At the r2SCAN meta-GGA level, Y₂RuAg (space group Fm-3m) shows a bulk modulus B of 96 GPa. At the r2SCAN meta-GGA level, ScTiB₄ (space group P6/mmm) shows a bulk modulus B of 225 GPa. According to r2SCAN+rVV10, C34H44 (space group P-1) has a bulk modulus B of 12 GPa. According to r2SCAN+rVV10, Sr6P3N (space group R-3) has a bulk modulus B of 36 GPa. At the r2SCAN meta-GGA level, TbFe₄Al₈ (space group I4/mmm) shows a bulk modulus B of 119 GPa. According to r2SCAN meta-GGA, Ca₅Cu₂ (space group C2/c) has a bulk modulus B of 27 GPa. At the r2SCAN+rVV10 level, K₃AsSe₄ (space group Pnma) shows a bulk modulus B of 18 GPa. At the r2SCAN meta-GGA level, LaRh₂GeSb (space group P4/nmm) shows a bulk modulus B of 132 GPa.